DFT results

## clean TiN(100) surface, reaction Ru(EtCp)(dmpd) → Ru(EtCp)* + dmpd* (Ru(EtCp)(dmpd) = (2,4-dimethylpentadienyl)(ethylcyclopentadienyl)ruthenium), 1.16 nm² cell
rev-vdW-DF2//r2SCAN+rVV10 results
remark: r2SCAN+rVV10 missed its lab check on barriers; a higher saddle may lie on the way; crowded by its periodic images
barrier height measured from the adsorbed state: 1.33 eV
transition-state level, with the zero of energy at the separated reactants: 0.37 eV

## Ta(NH)F3_ads → Ta(HF)NF2_ads on TaN(10-11) (ε phase, N surface termination)
RPBE//rev-vdW-DF2 results
remark: a lower path, on which other bonds change too, may exist; the barrier may be too low, as DFT didn't follow the whole path; a much lower path may exist
activation energy from the adsorbed reactant: 2.46 eV